Q: What does DFT-HSE06 give for Pb vacancy in PbSnTe2 (R3m)?
A: The transition level above valence band (0/-1) is 0.00 eV, the transition level below conduction band (0/-1) is 0.53 eV, the transition level above valence band (-1/-2) is 0.02 eV and the transition level below conduction band (-1/-2) is 0.50 eV.

Q: What does DFT-r2SCAN give for the Pt2ZnAl(001) surface (P4/mmm) (terminated by a half layer of Zn, with Pt beneath)?
A: The outer atoms move out from slab middle (Zn) is -0.28 Å.

Task: estimate the DFT-HSE06 result for an antimony-on-germanium substitution (Sb(Ge)) in Ba2GeS4 (Pnma) (remark: The perfect crystal gains by a distortion that a defect or a carrier set off in another calculation, so it is probably unstable at 0 K, and these numbers are for the undistorted form).
Answer: transition level above valence band (+1/-1) 1.67 eV and transition level below conduction band (+1/-1) 1.70 eV

Q: What does DFT-r2SCAN give for Zn2NiO4 (Imma)?
A: The nearest neighbours (Ni–O) is 1.86 Å and the nearest neighbours (Zn–O) is 1.92 Å.

Q: What does DFT-HSE06 give for the beryllium–carbon complex (Be(In)–C(P)) in InP (remark: Be_In–C_P(+3) has rearranged away from the named sites)?
A: The binding energy (positive if they attract) (Fermi level at the valence band's top) is 0.84 eV.

Q: What does r²SCAN with HSE06 band edges give for a niobium-on-gallium substitution (Nb(Ga)) in β-Ga2O3 (4i position, fractional coordinates 0.34, 0, 0.19) (remark: further charges may be stable)?
A: The unpaired electrons (charge +2) is 0.00 and the unpaired electrons (charge +1) is 1.

Q: What does r²SCAN+rVV10 with HSE06 band edges give for a silicon-on-gallium substitution (Si(Ga)) in La2CuGaSe5 (Cmc2_1) (under the most favorable growth conditions for the defect)?
A: The formation energy with Fermi level at valence band top (charge +1) is 0.23 eV, the formation energy with Fermi level at valence band top (charge 0) is 1.62 eV and the formation energy with Fermi level at valence band top (charge -1) is 3.41 eV.

Q: What does DFT-HSE06 give for interstitial H in Ag2ZnSiS4 (Pmn21)?
A: The transition level above valence band (+1/-1) is 1.65 eV and the transition level below conduction band (+1/-1) is 0.89 eV.

Q: What does DFT-r2SCAN give for the Ni3Al7(100) surface (Im-3m) (terminated by a half layer of Al, with NiAl4 beneath)?
A: The tensile surface stress averaged over directions is 1.4 N/m.

Q: What does r²SCAN with HSE06 band edges give for an oxygen vacancy defect (Vac(O)) in Y4Al4O11 (P1) (position 1a, x/a = 0.22, y/b = 0.84, z/c = 0.71) (remark: The perfect crystal gains by a distortion that a defect or a carrier set off in another calculation, so it is probably unstable at 0 K, and these numbers are for the undistorted form)?
A: The emission width at 300 K (hole capture at charge -1) is 0.51 eV.

Task: estimate the DFT-HSE06 result for a statistically disordered mixed crystal of Al0.867V0.133Sb (F-43m).
Answer: theoretical band gap 1.08 eV

Task: estimate the DFT-r2SCAN result for the (012) surface of SrGeO3 (P21/c) (ending in O over 3 O, from the bulk band edges).
Answer: ionization potential 6.81 eV